Simulation summary

bare C54-phase TiSi2(001), surface Ti atom (bonded to 8 Si, and to N of the adsorbate; 0.1 Å above the adsorbate-free surface's top heavy atom) beside reacted HfCp(NMe2)3 (split into C6H18HfN3 (on Si and Ti) and C5H5 (on Ti)), adsorption density 0.64 nm⁻² by r2SCAN+rVV10 (remark: the thin slab distorts; the surface is metastable, as it has a lower form; other products may be lower) => min. Ti-Si bond distance 2.56 Å, largest bonded Ti–Si distance 2.84 Å, substrate–adsorbate bond distance d(Ti–N) 2.21 Å